Simulation summary

## SnCd2Se2Te (space group P3m1, #156), at 6 GPa
r2SCAN meta-GGA results
DOS within ~0.2 eV of E_F: 0.130 states/eV per atom

## 19H-carborundum, +1.5% biaxial strain in the (0001) plane
r2SCAN meta-GGA results
out-of-plane strain ε_⊥ for the (0001) orientation: -0.246 %

## TaCoAl (space group Cmmm, #65), at 3 GPa
GGA-PBEsol results
first-shell Al bond distance (max.): 2.736 Å
volume change: -1.528 %

## TaWCo6 (space group P4/mmm, #123)
SCAN results
remark: doubtful
total magnetic moment per atom: 0.32 Bohr magnetons per atom